First-principles data

When V25O32 in P1 is calculated with a test of r²SCAN+U's magnetic order (no splitting calculated) (remark: not an altermagnet), the average altermagnetic splitting ⟨ΔE⟩ from HSE06 is 0.000 eV.

When VCrMnS3 in P6322 is calculated with a test of r²SCAN+rVV10's magnetic order (no splitting calculated) (remark: not an altermagnet), the average altermagnetic splitting ⟨ΔE⟩ from HSE06 is 0.000 eV.